| formula | space group | case | method | ionization potential [eV] |
|---|---|---|---|---|
| Cs2Sb2Al2O7 | P-3m1, No. 164 | (10-11) facet, 8.7 Å film | PBEsol | 4.59 |
| InMnVF6 | P312, No. 149 | (11-20) facet, 8.2 Å film | HISS | 6.77 |